Crystal; Space group; System; Method; Result; measured
Sc2HfN2; R-3m; -; r2SCAN meta-GGA; "D_calc 6.96 g cm⁻³; E_hull (compound itself excluded from the hull) 70 meV per atom; E_coh per atom 6.50 eV/atom; electronic DOS g(E_F) 0.36 per eV per atom"; -
CoRh2O4; Fd-3m; -; r2SCAN meta-GGA; "D_calc 7.11 g cm⁻³; E_hull (compound itself excluded from the hull) 14 meV per atom; E_coh per atom 4.86 eV/atom"; -
NaSbI4; P2/c; -; r²SCAN+rVV10; "D_calc 4.62 g cm⁻³; E_hull (compound itself excluded from the hull) 1 meV per atom; E_coh per atom 2.36 eV/atom"; -
PbY5Te4; I4/m; -; r2SCAN meta-GGA; "D_calc 6.48 g cm⁻³; E_hull (compound itself excluded from the hull) 8 meV per atom; E_coh per atom 4.68 eV/atom; electronic DOS g(E_F) 0.44 per eV per atom"; -
Na2HgF6; Pnnm; -; r2SCAN meta-GGA; "D_calc 4.53 g cm⁻³; E_hull (compound itself excluded from the hull) 5 meV per atom; E_coh per atom 2.80 eV/atom"; -
RbW2O6; R3m; ISPIN = 1; r2SCAN meta-GGA; "D_calc 6.69 g cm⁻³; E_coh per atom 6.05 eV/atom; electronic DOS g(E_F) 0.931 per eV per atom"; -
B2F4; P21/c; -; rev-vdW-DF2; "D_calc 1.98 g cm⁻³; E_hull (compound itself excluded from the hull) 122 meV per atom"; density 1.92 g/cm³ (monoclinic, calculated from unit cell)
TaMn3Ni12; Im-3m; -; r2SCAN meta-GGA; "D_calc 9.55 g cm⁻³; E_hull (compound itself excluded from the hull) 12 meV per atom; E_coh per atom 4.82 eV/atom; electronic DOS g(E_F) 0.65 per eV per atom"; -